orthorhombic Ge10 La7 Li8 (#65)
functional: r2SCAN
ε″ (interband, 3 eV): 16
ε″ (interband, 5 eV): 9.1

orthorhombic Fe3 W1 (#71)
functional: r2SCAN
ε″ (interband, 3 eV): 20
ε″ (interband, 5 eV): 12

orthorhombic Ag3 Ba2 Sn1 (#69)
functional: r2SCAN
ε″ (interband, 3 eV): 4.1
ε″ (interband, 5 eV): 5.2

CrRhAl5 (P4/mmm)
functional: r2SCAN
ε″ (interband, 3 eV): 14
ε″ (interband, 5 eV): 9.8

Th3AgC (Cmcm)
functional: r2SCAN
ε″ (interband, 3 eV): 11
ε″ (interband, 5 eV): 5.2

tetragonal Hf3 Ni12 Sn1 (#123)
functional: r2SCAN
ε″ (interband, 3 eV): 20
ε″ (interband, 5 eV): 9.0

monoclinic Ag2 Al3 Zn2 (#14)
functional: r2SCAN
ε″ (interband, 0.5 eV): 131
ε″ (interband, 0.75 eV): 84
ε″ (interband, 1 eV): 71
ε″ (interband, 1.25 eV): 68
ε″ (interband, 1.5 eV): 51
ε″ (interband, 2 eV): 28

orthorhombic Ag2 Ga3 (#43)
functional: r2SCAN
ε″ (interband, 0.5 eV): 136
ε″ (interband, 0.75 eV): 106
ε″ (interband, 1 eV): 76
ε″ (interband, 1.25 eV): 52
ε″ (interband, 1.5 eV): 39
ε″ (interband, 2 eV): 26